First-principles data

Q: What does DFT (r2SCAN) give for zincblende zinc telluride (-1.2% [001] uniaxial strain)?
A: The E_strained − E_unstrained is 0.582 meV atom⁻¹ and the uniaxial tensile stress (negative in compression) is -0.497 GPa.

Q: What does PET-OMAD-S (machine-learned potential) give for CsAuSe3 (cesium gold selenide) (C2/c, #15) (+3.6% shear deformation between [001] and [010])?
A: The E_strained − E_unstrained is 0.571 meV atom⁻¹ and the τ is 0.169 GPa.

Q: What does PET-OMAD-S (machine-learned potential) give for RbIn4I5 (rubidium indium iodide) (I4/m, #87) (biaxially strained by +2.25% in the (001) plane)?
A: The E_strained − E_unstrained is 5.252 meV atom⁻¹ and the average in-plane stress (tensile positive) is 0.849 GPa.

Task: estimate the DFT (r2SCAN) result for Zn6S3Se2Te (P3m1, #156) (biaxially strained by +1.5% in the (0001) plane).
Answer: E_strained − E_unstrained 4.100 meV atom⁻¹ and average in-plane stress (tensile positive) 1.938 GPa

Task: estimate the PET-OMat-S (machine-learned potential) result for Ni6Ge2Si (P-62m, #189) (biaxially strained by +2% in the (0001) plane).
Answer: E_strained − E_unstrained 1.431 meV atom⁻¹ and average in-plane stress (tensile positive) 1.377 GPa

Q: What does DFT-PBEsol give for tetragonal yttrium niobate (-1.5% [001] uniaxial strain)?
A: The E_strained − E_unstrained is 1.662 meV atom⁻¹ and the uniaxial tensile stress (negative in compression) is -2.958 GPa.

Q: What does DFT-PBEsol give for open-framework Si (Si24) (Cmcm) (+1.6% uniaxial strain along [010], other dimensions held)?
A: The E_strained − E_unstrained is 3.243 meV atom⁻¹ and the uniaxial tensile stress (negative in compression) is 3.032 GPa.

Task: estimate the DFT-PBEsol result for barium metatantalate (P-31m, #162) (biaxially strained by +1.6% in the (0001) plane).
Answer: E_strained − E_unstrained 6.595 meV atom⁻¹ and average in-plane stress (tensile positive) 4.419 GPa

Q: What does r²SCAN+D3(BJ)-ATM give for Ge2SiC (Pmm2, #25) (biaxially strained by +3% in the (001) plane) (remark: doubtful: the k-mesh, or the interpolation on it, may be too coarse)?
A: The E_strained − E_unstrained is 17.89 meV atom⁻¹ and the average in-plane stress (tensile positive) is 5.377 GPa.

Q: What does DFT (r2SCAN) give for Ba3Zr2PbO9 (barium zirconium lead oxide) (P-3m1, #164) (-2.25% biaxial strain parallel to (0001), zero out-of-plane strain)?
A: The E_strained − E_unstrained is 18.00 meV atom⁻¹ and the average in-plane stress (tensile positive) is -8.929 GPa.

Task: estimate the DFT (r2SCAN) result for Cu2InGaS4 (copper indium gallium sulfide) (I-4, #82) (-1.5% [110] uniaxial strain).
Answer: E_strained − E_unstrained 1.237 meV atom⁻¹ and uniaxial tensile stress (negative in compression) -1.339 GPa

Task: estimate the DFT-PBEsol result for TiPtSi (titanium platinum silicide) (F-43m, #216) (biaxially strained by +1% in the (110) plane).
Answer: E_strained − E_unstrained 2.915 meV atom⁻¹ and average in-plane stress (tensile positive) 2.986 GPa